Simulation summary

crystal & case & method & remark & result \\
\hline
near-interface Ga dangling bond (3 × N back bonds) with SH added, Si$_3$N$_4$ on polar GaN faces & 0.6 Å into the GaN from interface 1, the Ga face, (0001), of GaN against Si3N4 & hybrid DFT (HSE06) & one site in one model; the site was built around H, so may be tight; a lower structure may be missing; a nearby site is lower; a lower state of another sort isn't counted; not checked against measurements & free-radical SH binding energy (positive for binding), total charge +1 unchanged -0.41 eV \\
Si(001)/Si$_4$O$_5$N$_2$ interface & Si dangling bond (backed by three Si, a centre of the Pb family) with added SH near the interface, 0.9 Å into the Si from interface 1 & HISS & one site in one model; the site was built around H, so may be tight; a lower structure may be missing; the passivant also bonds to other atoms; not checked against measurements & free-radical SH binding energy (positive for binding), total charge +1 unchanged -0.43 eV \\
a Ga dangling bond (backed by three N) with added SH near the interface of Al2SiO5 on GaN(0001) & 0.8 Å into the GaN from interface 1, the Ga face, (0001), of GaN against Al2SiO5 & DFT (r2SCAN) & one site in one model; the site was built around H, so may be tight; a lower structure may be missing; the passivant also bonds to other atoms; includes a wider rearrangement of the stack; its depth differs with its charge; not checked against measurements & E$_{bind}$ (> 0 for bound) with respect to free SH•, E$_F$ at VBM(GaN) 1.24 eV; E$_{bind}$ (gas-phase SH radical reference, >0 = bound), E$_F$ at midgap of GaN 0.05 eV \\